First-principles data

We ran SG4 on Ni5SbTi (space group P4/mmm) (lattice parameters set to TiPd5Sb values) and found that its N(E) within ~0.2 eV of EF is 0.622 states/eV per atom.